At the DFT-HSE06 level, P on Si's site with added H near the interface of HfO2 on Si(001) (8.5 Å into the Si from interface 1, the upper (001) face of Si against HfO2) (remark: one site in one model; the passivant doesn't stay bonded at the defect; not checked against measurements) shows a binding energy (positive if bound) relative to interstitial H 7.9 Å into the Si (Fermi level at the VBM of Si) of -0.41 eV, a binding energy (positive if bound) relative to interstitial H 7.9 Å into the Si (Fermi level at mid-gap of Si) of 0.20 eV and a binding energy (positive if bound) relative to interstitial H 7.9 Å into the Si (Fermi level at the CBM of Si) of 0.69 eV.